First-principles data

formula; case; functional; remark; spread (1σ) of the initial-state O 1s BE shift among 28 sites, each the average over O atoms within 4 Å of the defect, relative to the same atoms in the defect-free structure [eV]
a-InGaZnO (In:Ga:Zn = 1:2:1); "O vacancy holding one H (charge -1; with two electrons trapped on metals)"; r2SCAN meta-GGA; "not checked against measurements; a learned potential made the glass; with the core hole its sign may differ; some sites may ionize in a larger cell; some sites aren't minima in HSE06; some sites include a lasting rearrangement of the glass; most sites are probably less stable than at charge +1"; 0.10